With LAK on r2SCAN geometries, we obtain for an O atom (bonded to 2 In and 2 Ga; 2.84 Å from the defect) at an O vacancy holding two H (charge 0; as two H on metals; the missing O was bonded to 2 In and 1 Zn; nearest metals Zn at 2.0 Å, In at 2.1 Å, Zn at 2.9 Å, In at 3.1 Å and Zn at 3.4 Å) in amorphous 2:1:2 indium-gallium-zinc oxide (remark: such values missed their lab check; a learned potential made the glass; includes a lasting rearrangement of the glass) a ¹⁷O quadrupole coupling C_Q (eQV_zz/h) of 2.04 MHz.

With r2SCAN meta-GGA, we obtain for an O atom (bonded to 4 Zn; 3.02 Å from the defect) at an O vacancy with one H 3.7 Å away (charge -1; as H on metal; the missing O was bonded to 4 Zn; the metals nearest to the vacant site are Zn at 1.3 Å, Zn at 1.7 Å, Zn at 1.7 Å, Zn at 2.8 Å and In at 3.3 Å) in a-In-Zn-O (cation ratio In:Zn = 1:3) (remark: such values missed their lab check; a learned potential made the glass; it may ionize in a larger cell; metals trap two of the electrons, and in HSE06 such forms are almost never as stable as charge +1; includes a lasting rearrangement of the glass) a ¹⁷O quadrupole coupling C_Q (eQV_zz/h) of 2.64 MHz and a quadrupolar asymmetry of 0.85.

Calculations on an O atom (bonded to 3 In and 1 Zn; 3.64 Å from the defect) at an O vacancy with one H 4.2 Å away (charge +1; as H on metal; the missing O was bonded to 3 In and 1 Zn; the metals nearest to the vacant site are In at 2.0 Å, In at 2.3 Å, In at 2.5 Å, Zn at 2.6 Å and Zn at 2.6 Å) in a-In-Zn-O (cation ratio In:Zn = 1:1) with HSE06 on r2SCAN geometries (remark: such values missed their lab check; a learned potential made the glass) yield a ¹⁷O quadrupole coupling C_Q (eQV_zz/h) of 2.11 MHz.

Calculations on an O atom (bonded to 2 In, 1 Ga and 1 Zn; 2.70 Å from the defect) at an O vacancy (charge +2; the missing O was bonded to 2 Ga and 1 Zn; nearest metals Ga at 1.8 Å, Zn at 1.9 Å, Ga at 2.7 Å, Ga at 2.7 Å and Ga at 3.4 Å) in amorphous 2:1:1 indium-gallium-zinc oxide with HSE06 on r2SCAN geometries (remark: such values missed their lab check; a learned potential made the glass) yield a ¹⁷O quadrupole coupling C_Q (eQV_zz/h) of 3.17 MHz.